Within HSE06, DyAgCu3Au (R3m) is found to have a total magnetic moment per atom of 0.88 μ_B/atom.
Os2Au5Si (Pbam) was studied in r²SCAN, where its theoretical density equals 17.90 g/cc, its average nearest-neighbor distance equals 2.605 Å, its lattice parameter along the a axis equals 5.651 Å, its unit-cell parameter b equals 11.29 Å, its c-axis length equals 4.053 Å and its average distance from the Os site to its 12 nearest neighbors equals 2.847 Å.
FeCoAl2 (I41/amd) was studied in LDA, where its atomic volume equals 11.0 Å3/atom.
Ir<sub>8</sub>Li<sub>3</sub>CuGe<sub>4</sub> (I4/mmm, #139) was studied in r²SCAN, where its atomic volume equals 13.1 Å3/atom.
Within PBEsol, Sr4PdCuZn2 (P-6) (remark: doubtful) is found to have an electronic density of states near the Fermi level (within about 0.4 eV) of 0.714 states/eV per atom and a ΔE vs. P-6m2 order of 0.546 meV atom⁻¹.
Within HSE06, Cu<sub>3</sub>Al (P6<sub>3</sub>/mmc, #194) is found to have an electronic density of states near the Fermi level (within about 0.2 eV) of 0.236 states/eV per atom.
Na2ThSb2 (P-3m1) (+2.25% shear strain between [1-100] and [11-20]) was studied in HISS, where its computed band gap E<sub>g</sub> equals 1.25 eV.
Au4Ag2In3 (C2/m) was studied in HSE06, where its ΔE<sub>f</sub> equals -0.15 eV atom⁻¹.